{"formula": "NbAl₅", "sg": "P6₃22, hexagonal", "xc": "PBE", "remark": "doubtful: it includes the strain energy of another functional's geometry", "formation energy [eV/atom]": -0.21}
{"formula": "InGaSbBi", "sg": "P3m1, trigonal", "case": "periodic 3/3 multilayer", "xc": "PBEsol", "formation energy [eV/atom]": 0.01}
{"formula": "Cd2Zn2TeSe2S", "sg": "R3m", "case": "1 + 1 superlattice", "xc": "SevenNet-l3i5+D3(BJ) (machine-learned potential)", "formation energy [eV/atom]": -0.55}
{"formula": "hafnium(IV) selenide", "case": "two-dimensional crystal", "xc": "PBE+D3(BJ)", "formation energy [eV/atom]": -1.06}
{"formula": "HfTiN", "sg": "Cmmm, orthorhombic", "case": "periodic 1/1 multilayer", "xc": "LAK", "remark": "doubtful: it includes the strain energy of another functional's geometry", "formation energy [eV/atom]": -1.31}
{"formula": "PdIrCo4Pt2", "sg": "P2/c", "case": "2 + 2 superlattice", "xc": "PBEsol", "formation energy [eV/atom]": 0.04}
{"formula": "cubic strontium dichloride", "xc": "LDA", "remark": "doubtful: it includes the strain energy of another functional's geometry", "formation energy [eV/atom]": -2.72, "experiment": "formation enthalpy -828.85 kJ/mol (alpha, single crystal, 298.15 K, solution calorimetry)"}
{"formula": "LaCuSn", "sg": "P6₃/mmc, hexagonal", "xc": "r²SCAN", "remark": "doubtful: it includes the strain energy of another functional's geometry", "formation energy [eV/atom]": -0.66}
{"formula": "Hg2Zn2Se2TeS", "sg": "P3m1", "case": "1 + 1 superlattice", "xc": "r²SCAN", "formation energy [eV/atom]": -0.46}
{"formula": "Pt₃Sn₂TeS", "sg": "R3m, rhombohedral", "xc": "SCAN", "remark": "doubtful: it includes the strain energy of another functional's geometry", "formation energy [eV/atom]": -0.28}
{"formula": "Pb₂HfTiN₄", "sg": "Pmc2₁, orthorhombic", "case": "periodic 2/2 multilayer", "xc": "PBEsol", "formation energy [eV/atom]": -0.68}
{"formula": "KNaTaNbO₆", "sg": "R3, rhombohedral", "case": "periodic 1/1 multilayer", "xc": "RPBE", "remark": "doubtful: it includes the strain energy of another functional's geometry", "formation energy [eV/atom]": -2.43}
{"formula": "Cd₂PCl", "sg": "P3m1, trigonal", "xc": "PET-MAD-S 1.6 (machine-learned potential)", "formation energy [eV/atom]": -0.52}
{"formula": "Be₂IBr₃", "sg": "Cm, monoclinic", "xc": "LDA", "remark": "doubtful: it includes the strain energy of another functional's geometry", "formation energy [eV/atom]": -1.19}
{"formula": "NbWS₃Te", "sg": "P3m1, trigonal", "case": "periodic 1/1 multilayer", "xc": "r²SCAN", "remark": "doubtful: it includes the strain energy of another functional's geometry", "formation energy [eV/atom]": -0.79}
{"formula": "CdMgZn₂Se₂S₂", "sg": "Cmm2, orthorhombic", "case": "periodic 1/1 multilayer", "xc": "PBE", "formation energy [eV/atom]": -0.85}